CoNiGeSi (#31)
functional: MS-PBEl
remark: doubtful
density of electronic states g(E) within roughly 0.2 eV on either side of the Fermi level: 0.303 states/eV per atom

MgTiPt₆ (#123)
functional: r²SCAN-L
density of electronic states g(E) within roughly 0.2 eV on either side of the Fermi level: 0.677 states/eV per atom

RhPdZnAl (P4mm)
functional: r²SCAN
density of electronic states g(E) within roughly 0.2 eV on either side of the Fermi level: 0.291 states/eV per atom
mean Fermi speed: 6.252 10⁵ m/s
ħω_p (directional average): 5.503 eV
Drude plasma frequency for light polarized in the basal plane: 5.867 eV
ρ × λ (directional average): 13.86 10⁻¹⁶ Ω m²
ρλ perpendicular to the c-axis: 11.93 10⁻¹⁶ Ω m²

hafnium monosulfide (HfS) (#194), with the lattice vectors of TiS
functional: HSE06
density of electronic states g(E) within roughly 0.2 eV on either side of the Fermi level: 0.286 states/eV per atom
mean Fermi speed: 5.178 10⁵ m/s

NbPt₃ (#221), with the lattice vectors of NbCo₃
functional: PBEsol
density of electronic states g(E) within roughly 0.2 eV on either side of the Fermi level: 0.942 states/eV per atom
mean Fermi speed: 3.624 10⁵ m/s

Hf₂AlN₃ (#71), with the lattice vectors of Hf₂ZrN₃
functional: HSE06
density of electronic states g(E) within roughly 0.2 eV on either side of the Fermi level: 0.226 states/eV per atom

TaW₂S₄ (#12), with the lattice vectors of VW₂S₄
functional: r²SCAN+D3(BJ)
density of electronic states g(E) within roughly 0.2 eV on either side of the Fermi level: 0.487 states/eV per atom

TaWMo2As4 (Pmm2)
functional: PBEsol
density of electronic states g(E) within roughly 0.2 eV on either side of the Fermi level: 0.508 states/eV per atom
Voigt–Reuss–Hill shear modulus: 113.1 GPa
E_VRH: 285.8 GPa
Poisson's ratio (Voigt–Reuss–Hill average): 0.263
polycrystalline P-wave velocity: 5.651 km/s
shear sound speed (polycrystalline): 3.204 km/s